clean W(110), reaction [CH3S]* + Mo(CO)6 → [CH3S]Mo(CO)5* + CO at a full inhibitor layer of methanethiol (bound by MeSH → CH3S* + ½ H2; 8.1 per nm²), 1.48 nm² supercell; optB88-vdW//r2SCAN+rVV10 (remark: not checked against measurements; a higher saddle may lie on the way; from a constrained structure, not a true saddle); saddle-point energy relative to the isolated reactants 2.53 eV; energy barrier with respect to the adsorbed state 3.05 eV
OH-terminated amorphous Al₂O₃ (7.2 OH nm⁻²), reaction O-[C3H9Si]* + Mo(NtBu)2(NMe2)2 → O-Mo(NtBu)2(NMe2)* + [C3H9Si]NMe2 (Mo(NtBu)2(NMe2)2 = bis(tert-butylimido)bis(dimethylamido)molybdenum) at a full inhibitor layer of (dimethylamino)trimethylsilane (bound by SiMe3(NMe2) + H* → SiC3H9* + C2H7N; 2.7 per nm²), less one molecule per cell,, 1.11 nm² supercell; optB88-vdW//r2SCAN+rVV10 (remark: not checked against measurements; one patch of a glass that a learned potential made; the slab has a lower form); saddle-point energy relative to the isolated reactants 0.25 eV; reaction energy to the adsorbed products, relative to the separated reactants -0.24 eV; overall reaction energy, separated reactants to separated products -0.19 eV
OH-terminated amorphous HfO₂ (6.7 OH nm⁻²), reaction [C6H6N]* + HfCp2Cl2 → Cl* + [C6H6N]Hf(C5H5)2Cl (HfCp2Cl2 = dichlorobis(cyclopentadienyl)hafnium) at a full inhibitor layer of aniline (bound by aniline + OH* → C6H6N* + H2O; 4.2 per nm²), less one molecule per cell,, 1.19 nm² supercell; rev-vdW-DF2//r2SCAN+rVV10 (remark: not checked against measurements; from a constrained structure, not a true saddle; one patch of a glass that a learned potential made); saddle-point energy relative to the isolated reactants 1.34 eV; energy barrier with respect to the adsorbed state 2.11 eV
amorphous MoO3 with 4.1 OH per nm² (a model of molybdenum's native oxide), reaction SiMe2(NMe2)2 → SiMe2(NMe2)* + NMe2* (SiMe2(NMe2)2 = bis(dimethylamino)dimethylsilane), 1.46 nm² cell; optB88-vdW//r2SCAN+rVV10 (remark: r2SCAN+rVV10 missed its lab check on barriers; a structure isn't fully relaxed; one patch of a glass that a learned potential made); saddle-point energy relative to the isolated reactants -0.19 eV
amorphous Si₃N₄ film surface with NH₂ and NH site densities of 4.3 and 4.3 nm⁻², respectively, reaction N-H* + HfCp(OMe)3 → N-Hf(C5H5)(OMe)2* + MeOH (HfCp(OMe)3 = (cyclopentadienyl)trimethoxohafnium) at a full inhibitor layer of acetylacetone (enol) (bound by Hacac + NH2* → C5H7O2* + NH3; 3.4 per nm²), less one molecule per cell,, 1.16 nm² supercell; ωB97M-V//r2SCAN+rVV10 (remark: not checked against measurements; its edge-sharing tetrahedra may be unusually reactive; one patch of a glass that a learned potential made; the slab has a lower form); saddle-point energy relative to the isolated reactants 0.81 eV; energy barrier with respect to the adsorbed state 1.65 eV; ΔE‡ shift of the TS level by the inhibitor (inhibited − uninhibited, best site on each) 1.42 eV; reaction energy to the adsorbed products, relative to the separated reactants 0.29 eV; overall reaction energy, separated reactants to separated products 0.61 eV
pristine C54-TiSi₂(001), reaction MoO2Cl2 → MoO2Cl* + Cl* at a full inhibitor layer of ethanol (bound by EtOH → C2H5O* + H*; 5.1 per nm²), less one molecule per cell,, 1.57 nm² supercell; r2SCAN+rVV10 (remark: not checked against measurements; an unconfirmed saddle; other bonds change too; the inhibitors move aside, over an unknown barrier; the slab has a lower form); saddle-point energy relative to the isolated reactants -1.25 eV; energy barrier with respect to the adsorbed state 0.68 eV
OH-terminated amorphous Ta₂O₅ (4.7 OH nm⁻²), reaction [C5H7O2]* + MoCl5 → Cl* + [C5H7O2]MoCl4* at a full inhibitor layer of acetylacetone (enol) (bound by Hacac + OH* → C5H7O2* + H2O; 3.1 per nm²), 1.27 nm² supercell; optB88-vdW//r2SCAN+rVV10 (remark: not checked against measurements; a higher saddle may lie on the way; an unconfirmed saddle; one patch of a glass that a learned potential made; the slab has a lower form); saddle-point energy relative to the isolated reactants 0.28 eV; energy barrier with respect to the adsorbed state 1.45 eV
bare TiN(100), reaction SiH2I2 → SiH2I* + I* at a full inhibitor layer of aniline (bound by aniline → C6H6N* + ½ H2; 4.5 per nm²), less one molecule per cell,, 1.78 nm² cell; rev-vdW-DF2//r2SCAN+rVV10 (remark: not checked against measurements; an unconfirmed saddle); saddle-point energy relative to the isolated reactants -0.34 eV; energy barrier with respect to the adsorbed state 0.35 eV
OH-terminated amorphous SiO₂ (4.1 OH nm⁻²), reaction O-H* + Ru(acac)2(CO)2 → O-Ru(acac)(CO)2* + Hacac (Ru(acac)2(CO)2 = bis(acetylacetonato)dicarbonylruthenium) at a full inhibitor layer of (dimethylamino)trimethylsilane (bound by SiMe3(NMe2) + H* → SiC3H9* + C2H7N; 2.8 per nm²), 1.45 nm² supercell; ωB97M-V//r2SCAN+rVV10 (remark: not checked against measurements; from a constrained structure, not a true saddle; one patch of a glass that a learned potential made; the slab has a lower form); saddle-point energy relative to the isolated reactants 2.79 eV; energy barrier with respect to the adsorbed state 3.73 eV; ΔE‡ shift of the TS level by the inhibitor (inhibited − uninhibited, best site on each) 3.02 eV
bare Cu(111), reaction Hf(OtBu)4 → C16H35HfO4* + H* (by C-H scission; Hf(OtBu)4 = tetrakis(tert-butoxo)hafnium) at a full inhibitor layer of butylphosphonic acid (bound by BuPO3H2 → PC4H10O3* + ½ H2; 5.4 per nm²), 1.48 nm² cell; optB88-vdW//r2SCAN+rVV10 (remark: not checked against measurements; a surface atom is drawn up, over an unknown barrier; from a constrained structure, not a true saddle); saddle-point energy relative to the isolated reactants 2.21 eV; energy barrier with respect to the adsorbed state 3.12 eV; ΔE‡ shift of the TS level by the inhibitor (inhibited − uninhibited, best site on each) 2.06 eV
organosilicate glass (SiCOH) with one methyl group to three Si (modelled as Si30C10O55H30), reaction Si-O + HF → Si-F + H-O of one molecule with one Si-O bond, at one 1.63 Å bond picked for a low transition state, with the attacked Si bonded to 4 O, and the leaving O to 2 Si at an angle of 127° to the bond; r2SCAN+rVV10 (remark: barely checked against measurements; the glass is a bond-switching model; probably about 0.2 eV too low, to judge by coupled cluster on molecules); energy of the transition state with respect to the separated reactants (free molecule and glass) 0.58 eV; reaction barrier measured from the molecule's most stable state beside the bond 1.13 eV
InGaZnO₄ in the amorphous state, reaction Zn-O + H2O → Zn-OH + H-O of one molecule with one Zn-O bond, at one representative 1.89 Å Zn–O bond, attacked Zn coordinated by 4 O, leaving O by 2 Ga and 1 Zn at 114° and 128° to that bond; r2SCAN+rVV10 (remark: barely checked against measurements; a learned potential made the glass; other bonds change too; probably about 0.2 eV too low, to judge by coupled cluster on molecules; the search is unsure in glasses with a metal; the attacked bond doesn't fully break); energy of the transition state with respect to the separated reactants (free molecule and glass) 1.10 eV
monoclinic ZrO₂(-111), hydroxylated (4.5 bridging OH per nm²), reaction O-[C3H9Si]* + Ru(EtCp)2 → O-Ru(EtCp)* + [C3H9Si]EtCp (Ru(EtCp)2 = bis(ethylcyclopentadienyl)ruthenium) at a full inhibitor layer of (dimethylamino)trimethylsilane (bound by SiMe3(NMe2) + H* → SiC3H9* + C2H7N; 3.0 per nm²), 1.33 nm² supercell; ωB97M-V//r2SCAN+rVV10 (remark: not checked against measurements; from a constrained structure, not a true saddle); saddle-point energy relative to the isolated reactants 6.12 eV; energy barrier with respect to the adsorbed state 6.81 eV
Cu native-oxide surrogate, Cu₂O(100) with 5.6 bridging OH per square nanometer, reaction O-H* + HfCl4 → O-HfCl3* + HCl at a full inhibitor layer of acetic acid (bound by AcOH + OH* → C2H3O2* + H2O; 5.6 per nm²), less one molecule per cell,, 1.43 nm² supercell; rev-vdW-DF2//r2SCAN+rVV10 (remark: not checked against measurements; an unconfirmed saddle); saddle-point energy relative to the isolated reactants -0.03 eV; energy barrier with respect to the adsorbed state 1.31 eV; ΔE‡ shift of the TS level by the inhibitor (inhibited − uninhibited, best site on each) 0.48 eV
amorphous SiOCN containing 11 atomic percent hydrogen (modeled as Si₄₀O₄₀N₁₈C₁₀H₁₄), reaction Si-N + NH3 → Si-NH2 + H-N of one molecule with one Si-N bond, for cleavage of one typical 1.77 Å bond between the Si under attack (bound to 1 O, 2 N, 1 C) and the departing N (bound to 3 Si, at 107° and 122° to that bond); r2SCAN on r2SCAN+rVV10 geometries (remark: barely checked against measurements; the glass is a bond-switching model; probably about 0.2 eV too low, to judge by coupled cluster on molecules; leaves out any barrier to the bond's final parting); energy of the transition state with respect to the separated reactants (free molecule and glass) 3.83 eV
clean Ru(0001), reaction Hf(NMe2)4 → Hf(NMe2)3* + NMe2* (Hf(NMe2)4 = tetrakis(dimethylamido)hafnium) at a full inhibitor layer of butanoic acid (bound by nPrCOOH → C4H7O2* + ½ H2; 6.3 per nm²), 1.57 nm² supercell; optB88-vdW//r2SCAN+rVV10 (remark: not checked against measurements; a structure isn't fully relaxed; a surface atom is drawn up, over an unknown barrier; from a constrained structure, not a true saddle; the inhibitors move aside, over an unknown barrier); saddle-point energy relative to the isolated reactants 6.29 eV; energy barrier with respect to the adsorbed state 7.05 eV; ΔE‡ shift of the TS level by the inhibitor (inhibited − uninhibited, best site on each) 8.85 eV
bare Mo(110), reaction [C6H5O]* + MoO2Cl2 → Cl* + [C6H5O]MoO2Cl* at a full inhibitor layer of phenol (bound by phenol → C6H5O* + ½ H2; 2.6 per nm²), 1.54 nm² cell; rev-vdW-DF2//r2SCAN+rVV10 (remark: not checked against measurements; the top may be a constrained point on the way into the layer); saddle-point energy relative to the isolated reactants 0.41 eV